{"formula": "Mg3Y3IrZn2", "sg": "No. 157", "case": "neutral vacant Zn site (VZn), 27-site supercell, all Δμ = 0 relative to the elemental phases", "xc": "PET-MAD-S 1.6 (machine-learned potential)", "E_form [eV]": 1.18}
{"formula": "IrNiCu2Al4", "sg": "No. 35", "xc": "MS-PBEl", "average DOS within approximately ±0.4 eV of the Fermi level [states/eV per atom]": 0.280}